HfTiO4 (P2/c)
functional: r²SCAN
average Bader volume of Hf: 9.7 Å³
average Bader volume of Ti: 6.9 Å³
average Bader volume of O: 11.6 Å³

Ti8Co2PdSb4 (I-42m, No. 121)
functional: r²SCAN
calculated Eg (with SOC): 0.00 eV

NaCaMnH6 (F-43m)
functional: HSE
calculated energy gap: 2.68 eV

Sr2TbRuO6 (P21/c, No. 14), Ru-99 Mossbauer data
functional: r²SCAN
isomer shift at Ru nuclei with respect to a metallic Ru absorber: 0.08 mm/s
quadrupolar coupling constant at the Ru nucleus: 0.04 mm/s
principal EFG component Vzz at the Ru site: 0.56 ×10²¹ V/m²
asymmetry parameter η of the Ru EFG tensor: 0.84

C10H12O2S4W (P-1, No. 2)
functional: r2SCAN+rVV10 shifted to the HSE06 gap
refractive index (589 nm, 18° from c): 2.83
refractive index at 589 nm for light polarized at 11° to a: 2.26
refractive index at 589 nm for light polarized at 27° to b: 2.92

KNd(SO4)2 (P21/c, No. 14)
functional: r²SCAN
E_form: -2.27 eV/atom

Rb4SiO4 (P-1, No. 2)
functional: r²SCAN
m*_DOS (electrons): 0.46 m₀
conduction band effective density of states Nc at 300 K: 7.7e+18 cm^-3
energy offset of the second conduction band from the first: 1.16 eV
hole eff. mass: 10 m₀
density of states effective mass of holes: 14 m₀
effective density of states for holes at T = 300 K: 1.4e+21 cm^-3

Ba2MoO5 (I4mm, No. 107)
functional: r²SCAN
volume: 18.4 Å³ per atom

Li3Pd4Sb (I4/mmm, No. 139)
functional: r²SCAN
volume: 14.4 Å³ per atom

Sn3IrS8 (R-3m, No. 166)
functional: r2SCAN+rVV10
mass per unit volume: 5.14 g cm⁻³

C6H18O6OsP3S6 (C2/c, No. 15)
functional: r2SCAN+rVV10
number of 5d electrons per osmium atom in filled states: 6.7
DOS-weighted average of E − E_VBM over occupied Os 5d states: -2.25 eV
number of 1s electrons per hydrogen atom in filled states: 0.6
DOS-weighted average of E − E_VBM over occupied H 1s states: -6.32 eV
number of 2p electrons per carbon atom in filled states: 3.0
DOS-weighted average of E − E_VBM over occupied C 2p states: -6.93 eV

Mn2HfTaO8 (Cmmm)
functional: r2SCAN+U
principal EFG component Vzz at the Mn site: 4.46 ×10²¹ V/m²
asymmetry parameter η of the Mn EFG tensor: 0.70
Mn quadrupolar coupling constant CQ (absolute value): 35.6 MHz
highest zero-field quadrupole resonance frequency of the Mn nuclei: 9.88 MHz
principal EFG component Vzz at the Hf site: -13.6 ×10²¹ V/m²
asymmetry parameter η of the Hf EFG tensor: 0.81